First-principles data

CO$_2$-III (space group Cmce), (010) in-plane biaxial strain of +1.5%; DD-RSH-CAM; computed smallest direct gap: 12.92 eV
C$_{14}$H$_4$Se$_{12}$ (space group P$\bar{1}$), lattice fixed to that of C$_{14}$H$_4$S$_{12}$; HSE06+D3(BJ); computed smallest direct gap: 1.399 eV; hole mass (harmonic mean over directions): 1.091 m_e
In$_3$AlAs$_2$Sb$_2$ (space group P$\bar{4}$m2), +3.6% [100] uniaxial strain, lateral dimensions fixed; hybrid DFT (HSE06); computed smallest direct gap: 0.223 eV
Cu2CdSnTe4 (space group I-42m), +2% uniaxial strain along [110]; Hartree-Fock (remark: doubtful); computed smallest direct gap: 6.129 eV
Cs$_3$Rb$_2$CuBiSb (space group R3m); LC-ωPBE; computed smallest direct gap: 5.597 eV
BaCF (space group C2/m); r2SCAN+D3(BJ); computed smallest direct gap: 3.720 eV
C$_{12}$H$_{28}$NiP$_2$Se$_4$ (space group P2$_1$/c), at p = 6 GPa; DD-RSH-CAM; computed smallest direct gap: 5.195 eV
SrYAgSe$_3$ (space group Cmcm); hybrid DFT (HSE06); computed smallest direct gap: 2.448 eV